compound	system	functional	remark	result
bare β-Ga2O3(010)	surface Ga atom (bonded to 5 O; 1.7 Å below the adsorbate-free surface's top heavy atom) beside intact adsorbed hexafluoroacetylacetone (enol), coverage 0.73 per nm²	r2SCAN+rVV10	the surface is metastable, as it has a lower form; at best metastable, as a reacted form is lower; a bond of the surface opens	shortest bond length Ga-O 1.83 Å; longest bond length Ga-O 2.05 Å
amorphous InGaZnO4 surface with OH at an areal density of 6.9 nm⁻²	surface Ga atom (bonded to 4 O, and to N of the adsorbate; 1.1 Å below the adsorbate-free surface's top heavy atom) beside the adsorbed product of the step O-Ga(NMe2)2* + H2O → O-Ga(NMe2)(OH)* + HNMe2 (earlier: Ga(NMe2)3 monomer binds at O-H and loses NMe2 as HNMe2), surface concentration Γ = 0.86 nm⁻²	r2SCAN+rVV10	one small patch, and a learned potential made the glass; the surface is metastable, as it has a lower form; the product may have lower forms	shortest bond length Ga-O 1.86 Å; longest bond length Ga-O 2.05 Å; bond length Ga-N (to the adsorbate) 2.01 Å